Computed values

| Formula | Symmetry | System | Functional | Remark | Result |
|---|---|---|---|---|---|
| Al(CH3)Cl2 adsorbed on Al/Ir-terminated IrAl(110) | - | - | optB88-vdW//rev-vdW-DF2 | the same calculation in rev-vdW-DF2 missed its lab check | energy of adsorption (negative = exothermic) -1.94 eV; formation energy taking Al(s), CH4(g), HCl(g) and H2(g) as the reference states -3.72 eV |
| In-Ga-Zn oxide (amorphous, 4:2:3 metal atomic ratio) | - | O atom (bonded to 2 In and 2 Zn; 2.91 Å from the defect) at an O vacancy (charge 0; the missing O was bonded to 1 In, 1 Ga and 1 Zn; nearest metals Ga at 1.6 Å, Zn at 1.7 Å, In at 2.3 Å, In at 3.0 Å and Zn at 3.1 Å) | r²SCAN | such values missed their lab check; a learned potential made the glass | ¹⁷O NMR quadrupolar coupling parameter C_Q 3.13 MHz; asymmetry η_Q of the quadrupole coupling tensor 0.65 |
| polar orthorhombic (Pca21) Hf0.5Zr0.5O2 with Ta on 6.25% of the cation sites and N on 3.12% of the anion sites | - | stress-free, one quasi-random Hf15Zr15Ta2O62N2 cell, uniform polarization reversal through the tetragonal structure | r²SCAN+rVV10 | this method missed its lab check; real films switch at far lower fields | intrinsic E_c from the steepest slope of the path (forward) 13.6 MV/cm; intrinsic switching field from the maximum slope of the energy path, backward 14.5 MV/cm |
| polar orthorhombic (Pca21) Hf0.5Zr0.5O2 with Lu on 6.25% of the cation sites and compensating vacancies on 1.56% of the O sites | - | stress-free, one quasi-random Hf15Zr15Lu2O63 cell, single domain, axis 1 the long one and 3 along the polarization as counted from fluorite | r²SCAN+rVV10 | - | e33^clamped-ion 0.60 C/m²; e33 − e33^(0), with e33^(0) the clamped-ion term -1.95 C/m²; clamped-ion elastic stiffness C33 432 GPa |
| HfZrO4 (HZO) | P-1 | Pb on the Zr site (Pb_Zr), an ordered alloy | r²SCAN with HSE06 band edges | spin-orbit coupling matters here, and is left out; the host's gap may be too narrow; the carriers probably lie mostly on the host's atoms | E(2-/0) - E_VBM 3.06 eV; E_CBM - E(2-/0) 2.32 eV |
| diamond cubic Si | Fd-3m | Ge on Si's site, neutral, 1e20 defects/cm³ | r²SCAN + T-matrix and Boltzmann transport | this method missed its lab check | κ_ph at 300 K for a 20 nm phonon-boundary scattering length 14.6 W/m·K; κ_ph at 300 K for a 100 nm phonon-boundary scattering length 30.5 W/m·K; κ_ph at 300 K for a 1000 nm phonon-boundary scattering length 52.4 W/m·K |
| hcp titanium | - | Cr at a substitutional site (Cr_Ti) | GGA-PBEsol | this method missed its lab check | trace of the relaxation volume tensor -4.5 Å³; slope of the defect formation energy versus biaxial strain in the (001) plane (tensile positive) 25 meV/%; strain derivative of the defect formation energy under uniaxial tension along [100] 7 meV/% |
| hcp Co | P63/mmc | interstitial F, in the lowest form on its migration path | GGA-PBEsol | a rival form or path lies close; the same calculation in RPBE missed its lab check | lowest principal elastic dipole moment (positive sign: defect expands the lattice) 20.3 eV; intermediate eigenvalue of the elastic dipole tensor (positive for lattice expansion) 20.3 eV; P_1 (elastic dipole principal values ordered P_1 ≥ P_2 ≥ P_3, positive for dilatation of the crystal) 25.4 eV |
| gas-phase dissociative electron attachment e⁻ + SnCl3(NHMe) → SnCl2(NHMe) + Cl⁻ | - | - | PBE0-D3(BJ)//ωB97X-D3(BJ) | not checked against measurements | reaction threshold energy from thermochemistry at 0 K -0.09 eV |
| SiO2 (silica) | P3121 | α-quartz structure, in tension along [0001], other stresses relaxed | r²SCAN | - | transverse strain along [2-1-10] at 1% tensile strain -0.1 %; transverse strain along [2-1-10] at 2.5% tensile strain -0.3 %; transverse strain along [2-1-10] at 5% tensile strain -0.4 %; transverse strain along [2-1-10] at 7.5% tensile strain -0.5 %; transverse strain along [2-1-10] at 10% tensile strain -0.5 %; transverse strain along [2-1-10] at 12.5% tensile strain -1.2 % |
| polar orthorhombic ZrO2 containing Sn on 3.12% of cation sites and uncompensated V_O on 3.12% of O sites | - | stress-free, one quasi-random Zr31SnO62 cell, uniform polarization reversal with oxygen crossing the cation planes, through Pbcm | HSE06 on r²SCAN+rVV10 geometries | not checked against measurements | barrier height for polarization switching 151.9 meV per formula unit |
| gaseous AsO2⁺ | - | singlet, cation of: arsenic dioxide | r²SCAN-D4//ωB97X-D3(BJ) | - | singlet–triplet splitting ΔE_ST (triplet minus singlet, no ZPE) 0.29 eV |
| anatase polymorph of TiO2 doped substitutionally with 1 Lu (for Ti) and interstitially with 1 H per 8 formula units | - | lowest arrangement found, stress-free, space group Cm, the ideal anatase cell's axes a ≤ b | GGA-PBEsol | the same calculation in PBEsol on the r2SCAN+rVV10 structure missed its lab check | ε_∞,aa 5.95; ε_∞ (E ∥ b) 6.25; optical dielectric constant along the c axis 5.66 |
| the reaction CCH2OH* → CCHOH* + H* on Ru(0001) | - | - | r²SCAN+rVV10//rev-vdW-DF2 | not checked against measurements | energy change of the surface reaction, each species adsorbed on its own -0.45 eV |
| Ge (germanium) | Fd-3m | under a constant hydrostatic pressure of 8 GPa, in shear on (111) along [11-2], other stresses relaxed, stress and strain counted from the hydrostatic state | r²SCAN | - | volumetric strain at a shear strain of 21% -1.1 %; volumetric strain at a shear strain of 24.5% -1.7 %; volumetric strain at a shear strain of 28% -2.2 % |
| a free-standing (010) film of 3 cation layers cut from θ (C2/m) Al2O3 | - | indexed on a 11.8 × 2.9 × 5.6 Å cell, bare | LDA on r²SCAN+rVV10 geometries | not checked against measurements; the film left that phase as it relaxed, and what it became depends on the search | surface excess energy per unit area relative to the parent crystal, averaged over both sides 1.527 J m⁻²; energy relative to the bulk α (corundum, R-3c) phase 1145.7 meV per cation; unsigned vacuum potential jump ΔV_vac between opposite faces 0.00 eV |
| an O vacancy in amorphous Ga-Zn oxide (Ga:Zn = 1:5) | - | 150-atom sample no. 2 | r²SCAN | a learned potential made the glass; not checked against measurements; the RPA puts such levels lower in energy; corrected for the glass's own relaxation | E_CBM − ε(+2/0), each charge state in its own ground-state site -0.18 eV |
| gaseous B(SMe)3⁻ | - | doublet, anion of: tris(methanethiolato)borane | ωB97X-D3(BJ) | the ion is at best metastable | zero-point vibrational energy 3.274 eV |
| fluorite-type cobalt disilicide | - | - | RPBE + Boltzmann transport with electron-phonon scattering | the same calculation in r2SCAN missed its lab check on Hall coefficients for a constant mean free path | ordinary Hall coefficient for ω_cτ ≪ 1 at 295 K (R_H < 0 for electrons) 2.24 ×10⁻¹⁰ m³/C; 295 K carrier Hall mobility (phonon scattering only) 21 cm²/Vs |
| bare (110) face of molybdenum | - | tricarbonyl(cycloheptatriene)molybdenum adsorbed on a full inhibitor layer of 3-hexyne (bound by hexyne → C6H9* + ½ H2; 3.3 per nm²), less one molecule per cell,, 1.54 nm² cell | optB88-vdW//r²SCAN+rVV10 | not checked against measurements | E_ads of the molecule (negative = bound) -0.77 eV |
| amorphous In-Ga-Zn oxide (In:Ga:Zn = 2:1:1) | - | Zn atom (bonded to 4 O; 3.34 Å from the defect) at an O vacancy (charge 0; the missing O was bonded to 1 Ga and 2 Zn; nearest metals Ga at 1.6 Å, Zn at 1.6 Å, Zn at 2.8 Å, Zn at 3.0 Å and Zn at 3.3 Å) | r²SCAN | such values missed their lab check; a learned potential made the glass | ⁶⁷Zn quadrupolar coupling constant C_Q 9.3 MHz; asymmetry η_Q of the quadrupole coupling tensor 0.83 |
| uncovered W(110) substrate | - | one impact of a neutral 25 eV F atom, incident along the normal, on a line that passes 0.87 Å from W at the top and 0.84 Å from W 2.1 Å below the top, slab at 0 K, depths below the host's highest atom, negative above it | r²SCAN molecular dynamics | one trajectory, not a mean | projectile nearest-neighbour distance after 21.4 fs 1.67 Å; projectile nearest-neighbour distance after 26.1 fs 1.54 Å; projectile nearest-neighbour distance after 34.9 fs 2.26 Å; projectile nearest-neighbour distance after 39.1 fs 2.35 Å; projectile nearest-neighbour distance after 43.3 fs 2.50 Å; projectile nearest-neighbour distance after 52.1 fs 3.11 Å |
| AlHF* on γ-TiAl(110) with Al termination | - | - | rev-vdW-DF2 | - | Bader net charge Q_ads -0.62 e; work function change upon adsorption at one adsorbate per 1.37 nm² 0.25 eV; highest unscaled harmonic adsorbate frequency ω_max 1839 cm-1 |
| amorphous InGaZnO4 of low density (5.53 g/cm³) | - | O atom (bonded to 2 In and 2 Zn; 3.78 Å from the defect) at interstitial H (charge +1; as a hydroxyl; nearest metals Ga at 2.3 Å, In at 2.8 Å, In at 2.9 Å, In at 3.2 Å and In at 3.3 Å) | r²SCAN | such values missed their lab check; a learned potential made the glass | ¹⁷O NMR quadrupolar coupling parameter C_Q 3.36 MHz; asymmetry η_Q of the quadrupole coupling tensor 0.62 |